[PBEsol] AuBi3 (P4/mmm, tetragonal), at 2 GPa: lattice constant a = 3.115 Å, lattice constant c = 12.02 Å, density = 11.73 g/cm³, mean distance to the nearest neighbour = 2.838 Å, shortest distance from Bi to its first shell of neighbours = 2.745 Å, longest distance from Bi to its first shell of neighbours = 3.263 Å